Q: What does r2SCAN give for CaMg2AsP (P2/c, #13)?
A: The E_form is -1.14 eV/atom.

Q: What does r2SCAN give for the Pd5Tl3 (10-10) surface (P-3m1, #164) (remark: perhaps lowered by a distortion)?
A: The surface energy γ is 0.84 J/m2.

Q: What does HSE06 give for CrRhO3 (R3c, #161)?
A: The net magnetization is 0.60 μB per atom.

Task: estimate the r2SCAN+U result for Cu3VO4 (I-42m).
Answer: mass density 5.52 g/cm3 and energy above the convex hull of competing phases 60 meV/atom

Q: What does r2SCAN give for NiIr7 (Fm-3m, #225)?
A: The mass density is 20.95 g/cm3, the energy above the convex hull of competing phases is 19 meV/atom, the E_coh per atom is 6.80 eV/atom and the DOS at EF is 0.74 per eV per atom.

Task: estimate the r2SCAN result for Mn2Ni3Sb4 (P4_2/m, #84).
Answer: atomic volume 19.5 Å^3/atom

Q: What does r2SCAN+rVV10 give for pyrochlore Y2Ge2O7 (Fd-3m)?
A: The mass density is 5.97 g/cm3, the energy above the convex hull of competing phases is -60 meV/atom and the E_coh per atom is 6.27 eV/atom.

Q: What does r2SCAN+rVV10 give for the Zr3Ru4Bi (001) surface (P4/mmm, #123)?
A: The work function is 4.20 eV.